Simulation summary

Hf2ZrSnS8 (space group C2/m), sheet, 2 layers
functional: r²SCAN+D3(BJ)-ATM+SOC
hole mass (harmonic mean over directions): 0.361 m_e

SnSi4C (space group Cm)
functional: DFT-PBEsol
density of states within about 0.4 eV of the Fermi level: 0.148 states/eV per atom

CsVMo2O8(10-10) surface (space group P-3m1), 14.7-Å-thick slab
functional: hybrid DFT (HSE06)
calculated band gap: 1.88 eV

Sr2BiI(11-20) surface (space group R-3m), 9.7-Å-thick slab
functional: hybrid DFT (HSE06)
calculated smallest direct gap: 1.277 eV

TiCoNiZn(1 1 0) surface (space group F-43m), 10.2-Å-thick slab
functional: HISS
density of states within about 0.2 eV of the Fermi level: 0.410 states/eV per atom

Fe2CoPtNi2 (space group P4mm), (110) surface, 5.5 Å film
functional: DFT (r2SCAN)
calculated band gap: 0.00 eV

Pt4Pd5Zn(1 1 0) surface (space group Pmmm), 9.0-Å-thick slab
functional: HISS
work function: 5.39 eV

Pd8Zn2As (space group Immm), V_Zn^0, simulation box of 33 atoms
functional: DFT-PBEsol
density of states within about 0.4 eV of the Fermi level: 0.608 states/eV per atom